Within r2SCAN+rVV10, Ti₂InN (0001) (P6₃/mmc) deposited on Cu (100) (Fm3̄m), coincidence cell 3 is found to have a work of separation of 4.47 J/m², a shortest distance across of 2.51 Å and a contact potential of 0.220 eV.
P63mc AlN(10-10) on I41/amd YPO4(110) was studied in r2SCAN+rVV10, where its work of separation equals 1.06 J/m², its shortest distance across equals 1.86 Å and its interface dipole equals -0.330 eV.
Within r2SCAN+rVV10, Ag₃AsS₄ (010) (Pmn2₁) deposited on YOF (0001) (R3̄m) is found to have a work of separation of 0.362 J/m², a shortest distance across of 2.84 Å and an interface dipole of 0.0699 eV.
a SrMoO₄ (112) (I4₁/a)/CdAs₂ (100) (I4₁22) junction was studied in r2SCAN+rVV10 with HSE06 band edges, where its valence offset (film less substrate) equals -3.98 eV and its conduction offset (film less substrate) equals 0.290 eV.
Within r2SCAN+rVV10 with HSE06 band edges, Fm-3m AcH2(111) on Pnma BaCu2S2(101) (remark: this method failed a lab check: a barrier's change between two metals on one substrate) is found to have an electron barrier of 0.256 eV and a hole barrier of 1.78 eV.
Within r2SCAN+rVV10 with HSE06 band edges, HoTe (100) (Fm3̄m) on a TlInTe₂ (211) (I4/mcm) substrate (remark: this method failed a lab check: a barrier's change between two metals on one substrate; 4f levels left out) is found to have an electron barrier of 0.126 eV and a hole barrier of 0.787 eV.
Within r2SCAN+rVV10 with HSE06 band edges, P-3m1 SnSe2(0001) on P-3m1 CaZn2P2(0001) is found to have a valence offset (film less substrate) of -1.04 eV and a conduction offset (film less substrate) of -1.27 eV.
Within r2SCAN+rVV10, Sb (0001) (R3̄m) deposited on Sb₂S₃ (100) (Pnma) (remark: this method failed a lab check: work of separation) is found to have a work of separation of 0.254 J/m².
Fm-3m SrO(100) on I-42m Cu2ZnGeS4(001) was studied in r2SCAN+rVV10 with HSE06 band edges, where its valence offset (film less substrate) equals -1.43 eV and its conduction offset (film less substrate) equals 1.68 eV.
a ZnS (100) (F4̄3m)/CdO (100) (Fm3̄m) junction was studied in r2SCAN+rVV10 with HSE06 band edges, where its valence offset (film less substrate) equals 0.618 eV and its conduction offset (film less substrate) equals 3.14 eV.
the calcium gallium arsenide Ca₃GaAs₃ [Pnma, no. 62] was studied in HSE06 with spin-orbit coupling where it matters, at 300 K, where its density-of-states mass of the holes in HSE06 equals 0.38 mₑ.
Within r2SCAN+rVV10 with HSE06 band edges, a BeSe (110) (F4̄3m)/BaSnO₃ (110) (Pm3̄m) junction is found to have a valence offset (film less substrate) of 2.06 eV and a conduction offset (film less substrate) of 2.82 eV.
a Re (0001) coating on Ta₂O₅ (110) (B-type pentoxide type) was studied in r2SCAN+rVV10 (remark: this method failed a lab check: a work of adhesion's change between two substrates), where its work of separation equals 1.50 J/m², its work of adhesion (at most twice the metal's surface energy) equals 1.50 J/m² and its contact angle equals 122 degrees.
Within r2SCAN+rVV10 with HSE06 band edges, Pt (111) (Fm3̄m) on an Y₂SiO₅ (111̄) (C2/c) substrate (remark: this method failed a lab check: a barrier's change between two metals on one substrate) is found to have an electron barrier of 3.73 eV and a hole barrier of 2.83 eV.
Within r2SCAN+rVV10, the nickel aluminum germanide NiAlGe [F4̄3m, no. 216] is found to have a work of adhesion to Ru(0001) by r2SCAN+rVV10 of 3.78 J/m².
wurtzite silicon carbide was studied in DFT (r2SCAN), where its strain at the best match to GaN(0001) that keeps its symmetry equals 3.5 %, its smallest cell that fits GaN(0001) within 2% equals 105 Å², its strain at the best simple match to GaN(0001) that keeps its symmetry equals 3.51 % and its strain at the best simple match to GaN(0001) equals 3.5 %.